Task: estimate the r²SCAN result for Ca<sub>2</sub>Sn<sub>3</sub>Zn (P6<sub>3</sub>/mmc).
Answer: density 5.03 g/cm³, energy above competing phases 32 meV/atom, cohesive energy 3.11 eV/atom and states at Fermi level 0.10 per eV per atom